Calculated properties

GGA-PBE gives Hf₂TaN₄ (Cmmm, #65) an atomic volume of 13 Å^3/atom.

r²SCAN predicts that Ba2HgWO6 (R-3) has an atomic volume of 15 Å^3/atom.

r²SCAN+rVV10 with independent particles and HSE06's gap, at long wavelengths predicts that InTe (P63/mmc) has a Δn(ω→0) in the IPA of 0.149 and a long-wavelength refractive index (IPA) of 3.03.

r²SCAN gives Sc₂Sb (P4/nmm, #129) (remark: the magnetic order is undecided) a maximum on-site magnetic moment of 0.32 μ_B, a magnetization of 0.07 T, a modulus of the electron spin polarization P(E_F) of 11 % and a ferromagnetic stabilization energy relative to the lowest competing magnetic order of 2 meV per magnetic atom.

r²SCAN+rVV10 gives CsAlSbI7 (P3m1) a ρ of 4.40 g cm⁻³, an energy relative to competing phases of 64 meV/atom and a cohesive energy per atom of 2.54 eV atom⁻¹.

r²SCAN predicts that NaZnScSe₃ (R3m, #160) has an atomic volume of 23 Å^3/atom.

r²SCAN gives Hf₂Zr₃Ir₃S (P6₃/mcm, #193) a ρ of 12.51 g cm⁻³, an energy relative to competing phases of 73 meV/atom, a cohesive energy per atom of 7.08 eV atom⁻¹ and a DOS(E_F) of 0.55 per eV per atom.

HSE predicts that Na₂BaSiO₄ (I4̄2m, #121) has a computed direct band gap of 5.86 eV.

r²SCAN predicts that RhBO₃ (P6₃22, #182) has a r2SCAN electronic dielectric constant of 7.79.

r²SCAN gives K₂NbO₃(OH) (Cm, #8) a ρ of 3.63 g cm⁻³ and a cohesive energy per atom of 4.99 eV atom⁻¹.

r²SCANh predicts that Cs₂CuHCl₆ (I4/mmm, #139) has a magnetization M of 0.0 μB per atom.

r²SCAN gives NbFeP (Pnma, #62) a pressure derivative of the highest zone-centre vibrational frequency of 2.98 cm⁻¹ per GPa, a Grüneisen constant of the highest-wavenumber vibration at the Brillouin zone centre of 1.81, a Raman pressure coefficient ∂ω/∂p (highest-frequency Raman line) of 2.98 cm⁻¹ per GPa, a minimum Grüneisen parameter of zone-center modes above 50 cm⁻¹ of 1.50 and a hydrostatic bulk modulus of 265 GPa.

r²SCAN+rVV10 gives Ba3BiN (P63/mmc) an ε(0) of 32.

r²SCAN predicts that CeRh (Cmcm) has an atomic volume of 22 Å^3/atom.

r²SCAN predicts that YBi₂O₄Cl (P4/mmm, #123) has an ε_inf of 5.14.

r²SCAN predicts that Sr₂VN₃ (C2/c, #15) has a computed band gap of 1.9 eV.

r²SCAN+rVV10 gives BaSr3Pt2 (P-4m2) a magnetization M of 0.0 μB per atom.

r²SCAN+D4 gives WO₂I₂ (Imm2, #44) an atomic volume of 25 Å^3/atom.

derived from perturbation theory for the dielectric response (r²SCAN) gives Tl₂HgGeTe₄ (I4̄2m, #121) an average transverse effective charge of thallium of 2.50 e and a largest principal refractive index of 3.89.

a learned potential, Reuss's bound at 300 K, on a structure that the potential relaxed and DFT didn't predicts that Li₃NiCoO₅ (C2/m, #12) has a MLFF Reuss bound on the bulk modulus at T = 300 K of 129.1 GPa.

r²SCAN+rVV10 gives Si₂PF₁₁ (P3m1, #156) an atomic volume of 15 Å^3/atom.

Boltzmann equation in PET-MAD, on a structure that the potential relaxed and DFT didn't gives NaNbTeS (P63mc) (temperature: 300) a directionally averaged lattice contribution to the thermal conductivity at 300 K (MLFF + BTE) of 8.18 W/m·K, a BTE-calculated κ_latt in the direction of easiest heat flow at 300 K (ML interatomic potential) of 11.05 W/m·K, a lowest directional lattice thermal conductivity at 300 K from the Boltzmann transport equation with a machine-learning interatomic potential of 2.45 W/m·K, a ratio of maximum to minimum directional lattice thermal conductivity at 300 K from the Boltzmann transport equation with a machine learning interatomic potential of 4.51, an isotopically pure mean κ_L at 300 K (MLIP, BTE) of 8.39 W/m·K and a MLIP-BTE average phonon linewidth normalized by frequency at 300 K of 1.0 %.

HSE predicts that ScPSO₇ (P1, #1) has a computed direct band gap of 6.71 eV.

GGA-PBEsol predicts that tiemannite (HgSe) (temperature: 300, doping: 20) has a transport effective mass of electrons for n = 10²⁰ cm⁻³ at 300 K of 0.29 mₑ, a Fermi surface complexity factor at 300 K for an electron concentration of 10²⁰ cm⁻³ of 0.8, an inertial (conductivity) effective mass at 300 K with 10²⁰ holes/cm³ of 0.66 mₑ, a complexity factor N_v*K* at a hole doping level of 10²⁰ cm⁻³ and T = 300 K of 1.7 and a p-type PF_max (best axis, 300 K, τ = 10 fs) of 5.6 μW/(cm K²).

r²SCAN+rVV10 gives Ac₃Ge₂S₃ (I4/mmm, #139) a magnetization M of 0.0 μB per atom.

r²SCAN gives PrMgPdZn₃ (Amm2, #38) (remark: 4f moments left out) a magnetization M of 0.0 μB per atom.

r²SCAN gives CsAsTeO₆ (P312, #149) a computed band gap of 3.7 eV.

vdW-DF-cx gives K₃OBr (Pm3̄m, #221) a ρ of 2.54 g cm⁻³ and an energy relative to competing phases of -2 meV/atom.

linear response in PBEsol predicts that NaAgIn4Pb (P4/mmm) has an electron-phonon interaction constant λ of 0.99.

r²SCAN gives K₂Pt₃O₄ (R3̄m, #166) a ρ of 7.20 g cm⁻³, an energy relative to competing phases of 165 meV/atom and a cohesive energy per atom of 4.15 eV atom⁻¹.

r²SCAN gives reedmergnerite (NaSi₃BO₈) a magnetization M of 0.0 μB per atom.

r²SCAN+rVV10 gives SnP₂Se₆ (Fdd2, #43) an atomic volume of 29 Å^3/atom.